{"formula": "aqueous [Ti(OH)3(H2O)3]", "case": "octahedral, doublet", "xc": "ωB97M-V/SMD//B3LYP-D4 with no outer waters", "lowest Wiberg bond order from Ti to hydroxide": 0.66, "highest Wiberg bond order from Ti to hydroxide": 0.72, "lowest Wiberg bond order from Ti to water": 0.18, "highest Wiberg bond order from Ti to water": 0.29}